BaNpO4 in Pbcm by DFT-HSE06 => mean atomic volume 15.8 Å³/atom
Mn4Al3 in C2/m by DFT-r2SCAN => mean atomic volume 14.4 Å³/atom